Simulation summary

r²SCAN+D3(BJ) run on alpha-GaTe, In substitutional on Te (site 3 of 3), 1 out of 18 finished: substitution energy = 2.73 eV
hybrid DFT (HSE06) run on HfTiNb6 [Cmmm], vanadium substitutional on Nb (next to 2 Hf, 10 Nb and 2 Ti), 1 out of 24 (remark: doubtful: it includes the strain energy of another functional's geometry) finished: substitution energy = 0.14 eV
PET-OMat-S (machine-learned potential) run on YSiO [R-3m], Sb substitutional on Si, 1 out of 14 finished: substitution energy = 0.84 eV
hybrid DFT (HSE06) run on TiTa2AlC2 [P6_3/mmc], Si substitutional on Al, 1 out of 8 finished: substitution energy = 0.28 eV
DFT (PBEsol) run on CaScSn6 [P4/mmm], Ta substitutional on Sc, 1 out of 4 finished: substitution energy = 2.84 eV
PET-OMAD-S (machine-learned potential) run on Ba3MgO [Pm-3m], Zn substitutional on Mg, 1 out of 8 finished: substitution energy = 0.06 eV
optB88-vdW run on BaSc2S3 [P-3m1], Ta substitutional on Sc, 1 out of 8 finished: substitution energy = 3.34 eV
hybrid DFT (HSE06) run on LiAgGa2Se4 [I-4], I substitutional on Se, 1 out of 20 (remark: doubtful: it includes the strain energy of another functional's geometry) finished: substitution energy = 2.01 eV